DFT results

We ran WC on Pb2SSe3Sn2 in Pmm2 (uniaxially strained by +0.75% along [010]) and found that its calculated band gap is 0.00 eV. We ran HSE06 on LaCuZnAl2 in I-4m2 and found that its calculated band gap is 0.00 eV. When GaSCl in R3m is calculated with HSE06+D3(BJ), the calculated band gap is 3.97 eV. We ran HISS on Al3Ga4P3Sb4 in R3m (shear strain of +2.25% between the [0001] and [1-100] directions) and found that its calculated band gap is 0.50 eV.